{"compound": "4H-SiC", "space_group": "P63mc", "system": "interstitial F next to interstitial F, 4H polytype, charge -1, spin 1/2, about Cs symmetry, nucleus: C with 4 Si at 1.85 to 1.89 Å, 2.7 Å from the atom with the most spin", "method": "r²SCAN on HSE06 geometries", "remark": "this charge is never the stable one; in a test radical the isotropic part was over 25% off the all-electron value", "¹³C Fermi contact term a [MHz]": 10.1, "¹³C anisotropic hyperfine parameter b (A∥ = a + 2b) [MHz]": 1.82}